First-principles data

PBEsol on HSE06 geometries predicts that a $\mathrm{Zn_{Si}}$-$\mathrm{As_{Si}}$ pair in Si (charge +1, spin 1, about C3v symmetry, nucleus: Si with 4 Si at 2.35 to 2.36 Å, 5.95 Å from the atom with the most spin, mean of 3 alike) (remark: the ground state is unsure; probably depends on the cell's size) has a spin density integrated over the atom's Voronoi cell of 0.021 electrons.

HSE06 hybrid DFT gives Cu on Si's site in 4H-SiC (space group P63mc) (4H polytype, charge 0, spin 3/2, on the hexagonal site of Si, about C3v symmetry, nucleus: Si with 4 C at 1.86 to 1.89 Å, 3.09 Å from the atom with the most spin, mean of 6 alike) a spin density integrated over the atom's Voronoi cell of 0.011 electrons, a s contribution to the site's PAW-sphere spin magnetisation of -0.002 electrons, an atomic p spin population ρ$_p$ (PAW sphere) of -0.002 electrons and an integrated d spin density inside the atomic PAW sphere of 0.009 electrons.